Crystal  Symmetry  Case  Theory  Remark  Result  measured
BaTiO3  Amm2  Na substituting for Ti, 1 in 8  HSE06 hybrid DFT  doubtful: the run may have ended in a false, metastable or unconverged electronic or spin state  substitutional energy 11.83 eV  -
Al4CO4  Cmc21  Br substituting for C, 1 in 6  PBEsol+D3(BJ)  doubtful: it includes the strain energy of another functional's geometry  substitutional energy 4.07 eV  -
Y5Sn3  P6_3/mcm  Zn replacing Sn (Zn_Sn), 1 in every 12 substituted  r2SCAN meta-GGA  -  substitutional energy 1.80 eV  -
Fe3CoNi2Ge3  Amm2  -  SevenNet-l3i5 (machine-learned potential)  -  bulk modulus 124 GPa  -
ZnWF6  R-3  neutral Zn vacancy (V_Zn), cell size N_atoms = 32  WC  -  N(E) within ~0.4 eV of EF 0.931 states/eV per atom  -
Zr5C4N  Immm  (010) surface, 9.3 Å film  HSE06 hybrid DFT  -  work function 3.44 eV  -
MnO  R-3m  biaxially strained by -3.6% in the (0001) plane  PBE0  -  calculated widest band gap in the vicinity of the Fermi level 4.047 eV; calculated highest occupied to lowest unoccupied eigenvalue gap 4.047 eV; highest spin moment of any atom 4.488 μB  unstrained MnO (NaCl type, rhombohedrally distorted, R-3m): ordered moment 4.7 μB (for Mn); unstrained MnO (manganosite, Fm-3m): band gap 3.6 eV
Cd3Zn2SeTe4  I-4m2  (100)-oriented surface, slab thickness = 4.4 Å  DFT-LDA  -  calculated band-gap energy 1.73 eV  -
Ag5Cu  P-3m1  -  HSE06 hybrid DFT  -  N(E) within ~0.2 eV of EF 0.237 states/eV per atom  -
Ti3VO6  Pm  neutral O vacancy (Vac_O) (site 6 of 6), 30-atom simulation cell, with respect to the elemental phases  DFT (PBEsol)  -  ΔEf 5.77 eV  -
Al5PSb4  R3m  (11-20)-oriented surface, slab thickness = 6.4 Å  DFT-LDA  -  ionisation energy 5.08 eV  -
ScMn2Ga4  I4/mmm  (101)-oriented surface, slab thickness = 4.0 Å  r2SCAN meta-GGA  -  N(E) within ~0.2 eV of EF 0.536 states/eV per atom; spin polarization near EF 8.05 %; highest spin moment of any atom 4.054 μB  -